Calculated properties

At the ωB97M-V/C-PCM//B3LYP-D4 level, the aqueous cleavage of the Si-C bond of Si(OH)-CH2 at a corner of the cage Si4(CH2)6, whose other corners bear H (a cluster model of SiC) by water (cluster + 3 explicit waters, pure water medium, dissociative) (remark: this method missed its lab check) shows a Gibbs free energy of the reactant complex relative to the separated reactants at 25 °C of 17.8 kJ/mol, a Gibbs energy of the first transition state relative to the separated reactants (Si-C breaks and 3 H transfers, 25 °C) of 216.6 kJ/mol, a G(intermediate) − G(separated reactants) at 25 °C (bond cleaved, no new bond in its place) of 120.4 kJ/mol and a relative free energy of the product complex (PC) at 25 °C, with the sum of the isolated reactants set to zero of -55.7 kJ/mol.